DFT results

According to r2SCAN+rVV10, a perovskite lanthanum rhodate (100)/cubic boron phosphide (110) junction has an ideal work of separation (W_sep) of 3.27 J m-2, a closest atomic contact across the interface of 1.42 Å and an interfacial dipole shift of -1.24 eV. At the r2SCAN+rVV10 with HSE06 band edges level, the indium monoselenide (0001) [P6₃/mmc]/cubic potassium hexachloroplatinate (111) interface shows a valence-band offset (film minus the substrate) of 1.93 eV and a conduction-band offset (film minus the substrate) of 0.132 eV. According to r2SCAN with hybrid band edges, the interface between a-TaO₂.₁₄N₀.₂₄ and gallium nitride (remark: a learned potential made the glass; this method failed a lab check: barrier for electrons) has a conduction band offset (CBO, barrier for electrons) of 1.09 eV. According to r2SCAN+rVV10, Pbam PbZrO3(100) on R-3m Ba3V2O8(01-12) has an ideal work of separation (W_sep) of 0.869 J m-2, a closest atomic contact across the interface of 2.16 Å and an interfacial dipole shift of 0.0245 eV. At the r2SCAN+rVV10 level, Fm-3m Al(111) on Fm-3m Rb2O(111) shows a closest atomic contact across the interface of 3.88 Å and an interfacial dipole shift of 2.44 eV. According to r2SCAN+rVV10, a cubic cadmium telluride (110)/tetragonal copper aluminum disulfide (110) junction has an ideal work of separation (W_sep) of 0.290 J m-2, a closest atomic contact across the interface of 2.60 Å and an interfacial dipole shift of -0.422 eV. According to r2SCAN+rVV10 with HSE06 band edges, the rhombohedral molybdenum disulfide (0001)/tetragonal AlInAs₂ (112) [zincblende (110)] interface has a valence-band offset (film minus the substrate) of -0.272 eV and a conduction-band offset (film minus the substrate) of -0.260 eV. According to r2SCAN+rVV10, a monoclinic gallium oxide (100)/tetragonal Ba₂ZrO₄ (001) junction has an ideal work of separation (W_sep) of 0.915 J m-2, a closest atomic contact across the interface of 1.95 Å and an interfacial dipole shift of 2.40 eV.